First-principles data

Q: What does DFT (PBEsol) give for NbW4CrN6 [P-6m2] (remark: not the ground state)?
A: The density of states within about 0.4 eV of the Fermi level is 0.576 states/eV per atom, the spin polarisation near the Fermi level is 7.21 % and the largest spin moment on one atom is 0.407 μB.

Task: estimate the rVV10 result for BSeTa [#166].
Answer: density of states within about 0.4 eV of the Fermi level 0.208 states/eV per atom

Q: What does DFT (r2SCAN) give for a neutral Ir vacancy in CoIr2Rh9 [#123] (48-atom cell) (remark: not the ground state)?
A: The density of states within about 0.4 eV of the Fermi level is 1.152 states/eV per atom, the spin polarisation near the Fermi level is -0.64 %, the net spin moment of the cell is 12.56 μB and the largest spin moment on one atom is 2.269 μB.

Task: estimate the DFT-LDA result for Ta substituting for V in Ti5VN3 [Cmmm] (1 in 4).
Answer: density of states within about 0.4 eV of the Fermi level 0.553 states/eV per atom

Task: estimate the r2SCAN+D3(BJ)-ATM result for Se-site Te (site 1 of 3) in Nb2S5Se3W2 [#6] (1 in 6).
Answer: density of states within about 0.4 eV of the Fermi level 0.467 states/eV per atom

Q: What does hybrid DFT (HSE06) give for CsNiAs [P-1]?
A: The density of states within about 0.4 eV of the Fermi level is 0.344 states/eV per atom.

Q: What does DFT (r2SCAN) give for Cr substituting for Fe (site 1 of 3) in Fe6Pt3PdNi2 [P4/mmm] (8.33% Cr)?
A: The density of states within about 0.4 eV of the Fermi level is 0.709 states/eV per atom, the spin polarisation near the Fermi level is -43.25 %, the net spin moment of the cell is 42.97 μB and the largest spin moment on one atom is 3.282 μB.

Q: What does HSEsol give for Nb-site Bi in Nb3Te4 [#176] (1 in 12)?
A: The density of states within about 0.4 eV of the Fermi level is 0.292 states/eV per atom.

Task: estimate the LDA (VWN) result for a neutral Ru antisite on the Zr site in Ru2ScZr [#225] (32-atom cell) (remark: doubtful: the average over energy may be far from the value at the Fermi level itself, and can even change the other way).
Answer: density of states within about 0.4 eV of the Fermi level 0.539 states/eV per atom

Q: What does DFT (r2SCAN) give for Ge4Ti6Zr [#166]?
A: The density of states within about 0.4 eV of the Fermi level is 0.902 states/eV per atom.

Q: What does vdW-DF give for Ge2SiTa [#115]?
A: The density of states within about 0.4 eV of the Fermi level is 0.759 states/eV per atom.

Q: What does hybrid DFT (HSE06) give for CLa5Se4 [#79]?
A: The density of states within about 0.4 eV of the Fermi level is 0.383 states/eV per atom.

Task: estimate the DFT (PBEsol) result for O-site Se in cubic CuO4Rh2 (1 in 16).
Answer: density of states within about 0.4 eV of the Fermi level 0.827 states/eV per atom, net spin moment of the cell 0.000 μB, largest spin moment on one atom 0.000 μB and spin polarisation near the Fermi level -3.90 %

Q: What does hybrid DFT (HSE06) give for Al6B2CIn3 [#12]?
A: The density of states within about 0.4 eV of the Fermi level is 0.232 states/eV per atom.

Task: estimate the rev-vdW-DF2 result for a neutral Te vacancy (6-fold site) in BiSb2Te4 [#166] (28-atom cell).
Answer: density of states within about 0.4 eV of the Fermi level 0.245 states/eV per atom

Task: estimate the DFT (PBEsol) result for Co5Ni2Ru3 [#8].
Answer: density of states within about 0.4 eV of the Fermi level 1.286 states/eV per atom, spin polarisation near the Fermi level -13.24 % and largest spin moment on one atom 1.539 μB

Task: estimate the DFT (PBEsol) result for CoIr3Ni3Ru5 [#44].
Answer: density of states within about 0.4 eV of the Fermi level 1.288 states/eV per atom, spin polarisation near the Fermi level -8.11 %, largest spin moment on one atom 1.222 μB and energy of mixing from Ru5Ir6Co and Ru5Ni6Co in the Immm structure 2.993 meV/atom

Task: estimate the TASK result for C-site S (next to 6 Zr) in Al4C5Zr2 [#12] (1 in 15).
Answer: density of states within about 0.4 eV of the Fermi level 0.116 states/eV per atom

Task: estimate the DFT (PBEsol) result for AgAu4Pt [#36].
Answer: density of states within about 0.4 eV of the Fermi level 0.351 states/eV per atom, shear modulus (Hill average) 37.07 GPa, Young's modulus (Hill average) 104.1 GPa, Poisson's ratio (Hill average) 0.404, longitudinal speed of sound in a polycrystal 3.551 km/s and transverse speed of sound in a polycrystal 1.426 km/s

Q: What does DFT (PBEsol) give for a neutral Ga vacancy in AgAu2BaGa [#119] (25-atom cell)?
A: The density of states within about 0.4 eV of the Fermi level is 0.420 states/eV per atom.

Task: estimate the PBEsol+SOC result for Ti-site Mn in As2NbSi2Ti [#99] (1 in 4).
Answer: density of states within about 0.4 eV of the Fermi level 0.338 states/eV per atom, net spin moment of the cell 1.399 μB, largest spin moment on one atom 1.740 μB and largest orbital moment on one atom, in size 0.032 μB

Task: estimate the DFT (PBEsol) result for a neutral Hf antisite on the Nb site in HfNbRh6 [#123] (32-atom cell).
Answer: density of states within about 0.4 eV of the Fermi level 0.780 states/eV per atom

Q: What does SOGGA give for AsPd2SnSr [#42]?
A: The density of states within about 0.4 eV of the Fermi level is 0.479 states/eV per atom.

Q: What does vdW-DF3-opt1 give for Sr3Cu2Ge3 [Cmcm]?
A: The density of states within about 0.4 eV of the Fermi level is 0.517 states/eV per atom.